According to rev-vdW-DF2//r2SCAN+rVV10, the etch step (*C)SiH3 + *Si-H → *C-*Si + SiH4(g), where the two that stay were already bonded before the step (SiH4 leaving, with a neighbour's H; once the site has reacted with 2 H2) on 4H-SiC(0001):H (1 H per top Si) (0.98 nm² cell) (remark: r2SCAN+rVV10 missed its lab check on barriers; on the hexagonally stacked one of this polytype's two terraces) has an activation energy E_a of 1.16 eV and a max(E_later − E_earlier) over all pairs of states on the reaction pathway, desorption included of 1.16 eV.
At the HSE06-D3(BJ)//r2SCAN+rVV10 level, the etch step (*Ge)GeF3 + HF(g) → *GeH + GeF4(g) (HF breaking the last Ge-Ge back bond) on hydrogen-terminated germanium (111) with one Ge-H bond per top-layer atom (1.25 nm² cell) (remark: r2SCAN+rVV10 missed its lab check on barriers) shows a reaction barrier measured from the adsorbed initial state of 2.23 eV, a transition-state energy relative to the separated reactants of 1.90 eV and an energy barrier for the back reaction from the adsorbed product complex of 1.40 eV.
At the r2SCAN on HSE06 geometries level, P on Si's site next to Ti on Hf's site in HfSiO4 (I41/amd) (charge -2, spin 1/2, about C1 symmetry, nucleus: Ti with 7 O at 2.05 to 2.55 Å, part of the defect and with the most spin) (remark: transition-metal guests' couplings missed their lab check; the orbital term is left out, and may be large; in a test radical the isotropic part was over 25% off the all-electron value) shows an axial component of the ⁴⁷Ti hyperfine tensor, (A∥ − a_iso)/2 of 17.2 MHz.
According to rev-vdW-DF2, the reaction Al(C2H5)(MeCp)* → Al(C2H5)* + (MeCp)* on Al-terminated D023-ZrAl3(110) (remark: this method puts whole depositions too far uphill) has a ΔE of reaction with adsorbates at infinite separation of -0.24 eV.
At the r2SCAN level, a periodically ordered alloy containing 1 Co_Ru per 16 Ru lattice sites in ruthenium (P6_3/mmc, no. 194) (neutral Ru15Co cell of symmetry P-6m2, in tension along [0001], other stresses relaxed) shows a deformation energy ΔE at 10% strain in tension of 181.7 meV atom⁻¹ and a deformation energy ΔE at 12.5% strain in tension of 251.2 meV atom⁻¹.
According to HSE06, ruthenium on the zirconium site in monoclinic zirconia (P2_1/c, no. 14) (charge +2, spin 1, about C1 symmetry, nucleus: Ru with 7 O at 1.84 to 2.15 Å, part of the defect and with the most spin) (remark: transition-metal guests' couplings missed their lab check; the ground state is unsure; the orbital term is left out, and may be large) has a weakest principal component of the ruthenium-101 hyperfine interaction of 46.8 MHz, an A(¹⁰¹Ru) principal component of intermediate magnitude of 65.6 MHz, a largest-magnitude principal value of the ¹⁰¹Ru hyperfine tensor of 81.4 MHz and a core-polarization part of the isotropic ¹⁰¹Ru hyperfine coupling of 20.7 MHz.
According to r2SCAN, silver hopping between interstitial positions in niobium nitride (P-6m2, no. 187) has a Bader charge on Ag at the saddle point of 0.03 e, a transition-state silver magnetic moment of 0 μB, a V_rel (saddle point) of 28.5 Å^3, a minimum Ag-N distance at the transition state of 2.00 Å and a minimum Ag-Nb distance at the transition state of 2.32 Å.
At the r2SCAN level, magnesium impurity at the CSL Σ9 (221)[1-10] symmetric tilt boundary in fcc rhodium (one solute atom per 0.87 nm²) (remark: only its sign was checked against measurements; the host has moments that may be an artifact) shows a Rice-Wang ΔW_sep per solute, most favorable free-surface site on either side of the fracture (< 0 embrittling) of -0.80 eV and a Δ(2γ_int), solute at its most stable site on either fracture surface of -0.15 J/m2.